DFT results

AlS in R-3m / DFT (LDA) (remark: without LO-TO splitting) / highest optical phonon frequency at Γ: 499 cm⁻¹
In2AlGaSe4 in P1 / WC (remark: doubtful: it includes the strain energy of another functional's geometry) / ΔHf: -0.54 eV/atom
TiNiP in P6_3/mmc, no. 194 / DFT-PBEsol / lowest Γ-point phonon frequency excluding acoustic modes (imaginary reported as negative): 103.5 cm⁻¹ / e-ph resistivity at 300 K (I ∥ ab): 84.30 μΩ·cm / phonon-induced electrical resistivity in the c direction at 300 K: 59.44 μΩ·cm / λ: 0.971 / electron MFP at 300 K: 1.800 nm
Ta3Nb4 in I4/mmm, no. 139, -1.6% biaxial strain in the (001) plane / MS-B86bl / DOS near EF (about ±0.2 eV): 1.431 states/eV per atom / E_strain: 6.231 meV per atom / mean in-plane normal stress in the tension-positive convention: -3.900 GPa